{"compound": "W on the Ni site at the Σ3 (112)[1-10] symmetric tilt grain boundary of CsCl-type NiAl", "system": "solute concentration per unit boundary area: 2.49 nm⁻²", "method": "r²SCAN", "minimum W-Al distance [angstrom]": 2.51, "minimum W-Ni distance [angstrom]": 2.79, "QTAIM (Bader) atomic charge of the W solute [e]": -3.02, "normal expansion relative to the clean grain boundary [angstrom]": 0.12}